We ran DFT (r2SCAN) on LiLa2Mg3 [P4332] and found that its ΔEf is -0.09 eV per atom.